compound; system; theory; remark; result
(101)-oriented alpha-cristobalite SiO2 with 4.9 Q3 Si-OH surface sites per nm²; "band of the O-H stretch of hydrogen-bonded OH bonded to Si (the lower in wavenumber of 2 such; one mode per cell) at the reacting site after the step O-SiH3* + H2O → O-SiH2(OH)* + H2 (earlier: SiH3(NiPr2) binds at O-H and loses NiPr2 as HNiPr2), 1.6 nm² cell"; PBEsol; the product may have lower forms; mean length of the stretching bonds 1.001 Å
clean Si(100)-p(2×2) with buckled dimers; band of the antisymmetric C-H stretch of CH3 bonded to Si (6 modes per cell) at the reacting site after the step SiMe3Cl → SiMe3* + Cl*, 1.2 nm² cell; r²SCAN+rVV10; the product may have lower forms; "mean length of the stretching bonds 1.094 Å; Cartesian force constant between the bond's two atoms (along the bond) 30.0 eV/Å²"